La2RhPtP2 (space group P3m1), neutral La vacancy, 54-atom cell | r2SCAN+SOC | density of states within about 0.4 eV of the Fermi level: 0.484 states/eV per atom
Ni2AuIn2 (space group P3m1), neutral Ni vacancy (next to 4 Au, 4 In and 3 Ni), 30-atom cell | r2SCAN+rVV10 | density of states within about 0.4 eV of the Fermi level: 0.543 states/eV per atom
MgIn5Se8 (space group I-4m2), neutral In vacancy (6-fold site), 28-atom cell | r2SCAN meta-GGA | density of states within about 0.4 eV of the Fermi level: 0.415 states/eV per atom
Ge1 Ta1 V1 (space group Pnma), Zr on the vanadium site, 25% Zr | mBEEF | density of states within about 0.4 eV of the Fermi level: 0.395 states/eV per atom
Ni2 Sb1 Sn1 (space group Pbcm) | DFT-LDA | density of states within about 0.4 eV of the Fermi level: 0.501 states/eV per atom
Ag1 In1 Pd1 Rh1 (space group F-43m) | r2SCAN meta-GGA | density of states within about 0.4 eV of the Fermi level: 0.313 states/eV per atom
Au1 C2 Nb4 Si1 (space group P-6m2), neutral Si vacancy defect, 32-atom cell | HSE06 hybrid DFT | density of states within about 0.4 eV of the Fermi level: 0.373 states/eV per atom
MAX-phase Mo2GaC, Zn on the Ga site, 1 in 8 | GGA-PBEsol | density of states within about 0.4 eV of the Fermi level: 0.567 states/eV per atom
Mo3 S5 Se3 Ti1 (space group Cm), neutral S-on-Mo antisite defect (site 2 of 3), 24-atom cell | DFT-LDA | density of states within about 0.4 eV of the Fermi level: 0.420 states/eV per atom
Al4 La2 Pt3 Sn1 (space group P-4m2) | r2SCAN meta-GGA | density of states within about 0.4 eV of the Fermi level: 0.553 states/eV per atom
Ni4 P2 Sr1 (space group P42/mnm) | r2SCAN+rVV10 | density of states within about 0.4 eV of the Fermi level: 0.714 states/eV per atom
Pt3 Se5 Te3 Zr1 (space group P3m1), neutral Se vacancy defect (site 1 of 5), 36-atom cell | r2SCAN+rVV10 | density of states within about 0.4 eV of the Fermi level: 0.330 states/eV per atom
Au1 Hf4 S8 (space group I-4m2), neutral Au-on-Hf antisite defect, 26-atom cell | HSE06 hybrid DFT | density of states within about 0.4 eV of the Fermi level: 0.089 states/eV per atom
Cu1 Si2 Sr1 (space group P21/m) | GAM | density of states within about 0.4 eV of the Fermi level: 0.351 states/eV per atom
Ag4 Al1 In3 Sr2 (space group P-4m2), neutral Sr vacancy defect, 30-atom cell | r2SCAN meta-GGA | density of states within about 0.4 eV of the Fermi level: 0.462 states/eV per atom
Hf1 In1 Rh4 Ti2 (space group C2/m) | HSE06 hybrid DFT | density of states within about 0.4 eV of the Fermi level: 0.526 states/eV per atom
Al4 Au8 Ca3 Sr1 (space group Imm2) | DFT-LDA | density of states within about 0.4 eV of the Fermi level: 0.415 states/eV per atom
Co3GaC (space group Pm-3m), Si substituting for Ga, 1 in 7 | HSE06 hybrid DFT | density of states within about 0.4 eV of the Fermi level: 0.315 states/eV per atom
Si1 Ta2 (space group I4/mcm), Mg on the Si site, 1 in 8 | GGA-PBEsol | density of states within about 0.4 eV of the Fermi level: 0.614 states/eV per atom
Hf1 S4 Sc2 (space group Cmmm), neutral H interstitial, 28-atom cell | GGA-PBEsol | density of states within about 0.4 eV of the Fermi level: 0.370 states/eV per atom
Al1 Co3 Cu4 (space group P3m1) | r2SCAN meta-GGA | density of states within about 0.4 eV of the Fermi level: 0.515 states/eV per atom | spin polarisation near the Fermi level: -45.64 % | largest spin moment on one atom: 1.924 μB
Au5 Cu7 (space group C2/m), neutral Cu vacancy defect (site 3 of 4), 36-atom cell | HSE06 hybrid DFT | density of states within about 0.4 eV of the Fermi level: 0.226 states/eV per atom
Au1 Bi6 Pd3 Sb2 (space group R-3) | GGA-PBEsol | density of states within about 0.4 eV of the Fermi level: 0.430 states/eV per atom
Ca1 Mg8 Rh4 (space group I4/mmm) | r2SCAN meta-GGA (remark: doubtful: the average over energy may be far from the value at the Fermi level itself, and can even change the other way) | density of states within about 0.4 eV of the Fermi level: 0.474 states/eV per atom